DFT results

* La2PbHO (space group I-4m2): r2SCAN+rVV10 shear modulus 33 GPa, Young's modulus 86 GPa
* olivine-type Mg2SnSe4: HSE06 hybrid DFT computed band gap 2.4 eV
* Y2Sc4O9 (space group P-3c1): r2SCAN meta-GGA net moment 0.0 μB/atom
* AgHg2BS4 (space group I-4): r2SCAN+rVV10 density 6.55 g/cm³, energy above competing phases 43 meV/atom, cohesive energy 3.17 eV/atom